First-principles data

Calculations on the (11-20) surface of InSc4C2S [P-6m2, hexagonal] (film 6.7 angstroms in thickness) with DFT-HSE06 yield a work function Φ of 3.11 eV. Calculations on the (11-20) surface of AuSnAs [P3m1] (3.9 Å film) with optB88-vdW yield a work function Φ of 4.81 eV. With DFT-PBEsol, we obtain for the (010) surface of ZrHf2Sc3N6 [C2/m, monoclinic] (film 14.3 angstroms in thickness) a work function Φ of 2.71 eV. Calculations on the (101) surface of Ni2Rh4Ti2B [I4/mmm, tetragonal] (film 8.8 angstroms in thickness) with DFT-HSE06 yield a work function Φ of 5.15 eV. With r²SCAN+rVV10, we obtain for the (101) surface of Pd4WV [P4/mmm, tetragonal] (film 10.6 angstroms in thickness) (remark: doubtful) a work function Φ of 4.56 eV. Calculations on the (110) surface of Ga2FeY8 [C2/m, monoclinic] (film 4.8 angstroms in thickness) with r²SCAN+rVV10 yield a work function Φ of 3.00 eV. Calculations on the (110) surface of CuRh3Sc4 [P4/mmm, tetragonal] (film 9.0 angstroms in thickness) with DFT-r2SCAN yield a work function Φ of 3.90 eV. Calculations on the (100) surface of NiMnP [P4/nmm, tetragonal] (film 8.4 angstroms in thickness) with DFT-PBEsol yield a work function Φ of 4.74 eV. Calculations on the (100) surface of HfZr5C4 [C2/m] (13.9 Å film) with DFT-PBEsol yield a work function Φ of 3.25 eV. Calculations on the (110) surface of InZnLaMg [F-43m, cubic] (film 5.1 angstroms in thickness) with DFT-PBEsol yield a work function Φ of 3.45 eV. With DFT-PBEsol, we obtain for the (001) surface of Ti8Al [I4/mmm] (3.9 Å film) a work function Φ of 3.83 eV. Calculations on an atomically thin sheet of W4TaS8Se2 [Cm, monoclinic] (1-layer slab) with HSE06+D3(BJ) yield a work function Φ of 5.84 eV.